OH/H-terminated Si(100)-(2×1) (one of each per dimer, all OH on the same side of the dimer row), surface Si atom (bonded to O and 2 Si, and to O of the adsorbate; 1.5 Å below the adsorbate-free surface's top heavy atom) beside reacted CO2 (inserted into a surface Si-Si bond), coverage 0.85 per nm² / r²SCAN ΔSCF on r²SCAN+rVV10 geometries (remark: other products may be lower) / core-level Si 2p3/2 binding energy (from the vacuum level of the adsorbate-free surface, calibrated to one measured line): 105.37 eV / core-level Si 2p3/2 binding-energy shift (relative to the substrate's own line): 1.80 eV / initial-state part of the Si 2p3/2 shift (relative to the substrate's own line): 1.06 eV / final-state (screening) part of the Si 2p3/2 shift (relative to the substrate's own line): 0.74 eV
clean CoSi2(111) with the surface stacking sequence Si/Co/Si, surface Si atom (bonded to 3 Co and 2 Si, and to O of the adsorbate; level with the adsorbate-free surface's top heavy atom) beside reacted SOCl2 (split into OS (on Co and Si) and 2 × Cl (on Co and Si)), coverage 0.91 per nm² / PBEsol ΔSCF on r²SCAN+rVV10 geometries (remark: its lab check passed, but had no case like this; other products may be lower) / core-level Si 2p3/2 binding energy (from the Fermi level, calibrated to one measured line): 99.91 eV / core-level Si 2p3/2 binding-energy shift (relative to the substrate's own line): 0.34 eV